Calculated properties

According to DFT-PBE, Co$_{5}$Pt$_{2}$Cu (P3m1, no. 156) has a density of states within about 0.2 eV of the Fermi energy of 0.881 states/eV per atom, a spin polarization near E$_{F}$ of -62.04 % and a largest local spin magnetic moment μ$_{spin}$ of 1.860 μB.
According to DFT-PBE, InVTe$_{2}$Se$_{2}$ (P$\bar{6}$m2, no. 187) has a density of states within about 0.2 eV of the Fermi energy of 0.644 states/eV per atom, a spin polarization near E$_{F}$ of -12.23 % and a largest local spin magnetic moment μ$_{spin}$ of 1.078 μB.
According to DFT (r2SCAN), La$_{3}$Sn (Pm$\bar{3}$m, no. 221) has a density of states within about 0.2 eV of the Fermi energy of 1.294 states/eV per atom, a polycrystalline shear modulus in the Voigt-Reuss-Hill approximation of 23.97 GPa, a Hill Young's modulus E$_{H}$ of 61.09 GPa, a C$_{11}$ of 69.20 GPa, a C$_{12}$ of 33.14 GPa and a C$_{44}$ of 29.00 GPa.
According to DFT-PBE, cubic perovskite SrNbO3 (Pm-3m) (-1.5% biaxial strain in the (110) plane) has a density of states within about 0.2 eV of the Fermi energy of 0.242 states/eV per atom, an elastic strain energy of 5.877 meV/atom and a ⟨σ$_{∥}$⟩ (tension positive) of -4.598 GPa.
According to DFT-PBE, a 2D sheet of VSnSe$_{4}$ (both in-plane lattice constants changed by +1.6%) has a density of states within about 0.2 eV of the Fermi energy of 0.465 states/eV per atom.
At the PW91 level, RhPt (P4/mmm) (-0.8% biaxial strain in the (110) plane) shows a density of states within about 0.2 eV of the Fermi energy of 1.694 states/eV per atom.
According to DFT (r2SCAN), L21 Co$_{2}$FeAl (keeping the Co$_{2}$FeSi lattice) (remark: doubtful) has a density of states within about 0.2 eV of the Fermi energy of 0.236 states/eV per atom and a spin polarization near E$_{F}$ of 56.20 %.
At the DFT-PBEsol level, PtPdSi$_{2}$ (Pmn2$_{1}$, no. 31) shows a density of states within about 0.2 eV of the Fermi energy of 0.238 states/eV per atom.
At the DFT-PBEsol level, Ca3Mg3Gd2 (R-3m) (-1.2% biaxial strain in the (0001) plane) (remark: doubtful) shows a density of states within about 0.2 eV of the Fermi energy of 1.509 states/eV per atom and a spin polarization near E$_{F}$ of -26.35 %.
At the DFT-PBEsol level, TiWCP (P$\bar{6}$m2, no. 187) (uniaxial [0001] strain of +0.5%) shows a density of states within about 0.2 eV of the Fermi energy of 0.412 states/eV per atom, an elastic strain energy of 0.233 meV/atom and an applied uniaxial stress (σ > 0 for tension) of 1.297 GPa.
According to LAK, Si3C2Ge (Imm2) has a density of states within about 0.2 eV of the Fermi energy of 0.119 states/eV per atom.
According to DFT-PBE, Nb$_{2}$CN (Pmm2, no. 25) (+2% (100) biaxial strain, out-of-plane dimension fixed) has a density of states within about 0.2 eV of the Fermi energy of 0.590 states/eV per atom, a Fermi velocity averaged over the Fermi surface of 3.437 10⁵ m/s, an elastic strain energy of 18.75 meV/atom and a ⟨σ$_{∥}$⟩ (tension positive) of 12.70 GPa.